Calculated properties

Q: What does r²SCAN on HSE06 geometries give for a pair made of a sulfur atom occupying a phosphorus lattice site and an oxygen atom occupying a phosphorus lattice site in zincblende GaP (charge +1, spin 1/2, about Cs symmetry, nucleus: P with 4 Ga at 2.36 Å, 5.98 Å from the atom with the most spin, mean of 2 alike) (remark: this charge is never the stable one; the isotropic part lacks core polarization)?
A: The isotropic ³¹P hyperfine coupling a is 48.2 MHz and the axial ³¹P hyperfine coupling b (A∥ = a + 2b) is 5.80 MHz.

Task: estimate the HSE06 result for a pair made of a vacant indium site and a silicon atom occupying an indium lattice site in zincblende InP (charge -1, spin 1/2, about C1 symmetry, nucleus: P with 4 In at 2.56 to 2.57 Å, 4.09 Å from the atom with the most spin) (remark: the isotropic part lacks core polarization).
Answer: isotropic ³¹P hyperfine coupling a 31.7 MHz and axial ³¹P hyperfine coupling b (A∥ = a + 2b) 15.2 MHz